Simulation summary

Within PET-OMat-S (machine-learned potential), Ir2Si in Fm-3m is found to have a longitudinal wave velocity of the polycrystalline aggregate of 4.489 km s⁻¹, a speed of sound (shear waves, polycrystal) of 1.603 km s⁻¹ and a Debye temperature Θ_D from the average sound velocity of 219.6 K. Within DFT-PBEsol, Ti2Co2Ag in Immm is found to have a longitudinal wave velocity of the polycrystalline aggregate of 5.135 km s⁻¹, a speed of sound (shear waves, polycrystal) of 2.017 km s⁻¹ and a Debye temperature Θ_D from the average sound velocity of 283.1 K. In2NiPd in Fm-3m was studied in PET-OMAD-S (machine-learned potential), where its longitudinal wave velocity of the polycrystalline aggregate equals 4.106 km s⁻¹, its speed of sound (shear waves, polycrystal) equals 1.797 km s⁻¹ and its Debye temperature Θ_D from the average sound velocity equals 239.0 K. ordered Ga0.8Al0.2As in I-4m2 was studied in DFT-PBEsol, where its longitudinal wave velocity of the polycrystalline aggregate equals 5.038 km s⁻¹, its speed of sound (shear waves, polycrystal) equals 2.919 km s⁻¹ and its Debye temperature Θ_D from the average sound velocity equals 340.6 K. Within DFT-PBEsol, ordered Cd0.25Hg0.25Zn0.5Se in I-4 is found to have a longitudinal wave velocity of the polycrystalline aggregate of 3.703 km s⁻¹, a speed of sound (shear waves, polycrystal) of 1.828 km s⁻¹ and a Debye temperature Θ_D from the average sound velocity of 208.4 K. Within DFT-PBEsol, AlTi2Ru3 in P-3m1 is found to have a longitudinal wave velocity of the polycrystalline aggregate of 6.653 km s⁻¹, a speed of sound (shear waves, polycrystal) of 3.588 km s⁻¹ and a Debye temperature Θ_D from the average sound velocity of 497.5 K. Within PET-OMAD-S (machine-learned potential), ZnLi7 in Fm-3m is found to have a longitudinal wave velocity of the polycrystalline aggregate of 4.984 km s⁻¹, a speed of sound (shear waves, polycrystal) of 2.737 km s⁻¹ and a Debye temperature Θ_D from the average sound velocity of 349.2 K. ScFe2VN in P4/mmm was studied in DFT-PBEsol, where its longitudinal wave velocity of the polycrystalline aggregate equals 6.878 km s⁻¹, its speed of sound (shear waves, polycrystal) equals 3.730 km s⁻¹ and its Debye temperature Θ_D from the average sound velocity equals 550.4 K. Within PET-OMat-S (machine-learned potential), KPN2 in Fd-3m is found to have a longitudinal wave velocity of the polycrystalline aggregate of 9.853 km s⁻¹, a speed of sound (shear waves, polycrystal) of 5.692 km s⁻¹ and a Debye temperature Θ_D from the average sound velocity of 798.5 K. InAgZr in F-43m was studied in DFT (LDA), where its longitudinal wave velocity of the polycrystalline aggregate equals 4.645 km s⁻¹, its speed of sound (shear waves, polycrystal) equals 2.404 km s⁻¹ and its Debye temperature Θ_D from the average sound velocity equals 288.8 K. Sc4P3Se in Pm-3m was studied in SevenNet-l3i5 (machine-learned potential), where its longitudinal wave velocity of the polycrystalline aggregate equals 6.511 km s⁻¹, its speed of sound (shear waves, polycrystal) equals 3.372 km s⁻¹ and its Debye temperature Θ_D from the average sound velocity equals 419.7 K. V2Nb in Fd-3m was studied in SevenNet-l3i5 (machine-learned potential), where its longitudinal wave velocity of the polycrystalline aggregate equals 5.850 km s⁻¹, its speed of sound (shear waves, polycrystal) equals 2.143 km s⁻¹ and its Debye temperature Θ_D from the average sound velocity equals 291.4 K. Within DFT-r2SCAN, Ta3AgAu2 in C2/m is found to have a longitudinal wave velocity of the polycrystalline aggregate of 4.223 km s⁻¹, a speed of sound (shear waves, polycrystal) of 2.116 km s⁻¹ and a Debye temperature Θ_D from the average sound velocity of 273.4 K. V4Ta2N3 in C2/m was studied in DFT-HSE06, where its longitudinal wave velocity of the polycrystalline aggregate equals 6.918 km s⁻¹, its speed of sound (shear waves, polycrystal) equals 3.658 km s⁻¹ and its Debye temperature Θ_D from the average sound velocity equals 544.4 K. PdRuHf2 in Fm-3m was studied in PET-OMat-S (machine-learned potential), where its longitudinal wave velocity of the polycrystalline aggregate equals 4.090 km s⁻¹, its speed of sound (shear waves, polycrystal) equals 1.690 km s⁻¹ and its Debye temperature Θ_D from the average sound velocity equals 218.5 K. Within SevenNet-l3i5 (machine-learned potential), Ru3LuB in Pm-3m is found to have a longitudinal wave velocity of the polycrystalline aggregate of 4.748 km s⁻¹, a speed of sound (shear waves, polycrystal) of 1.993 km s⁻¹ and a Debye temperature Θ_D from the average sound velocity of 274.8 K.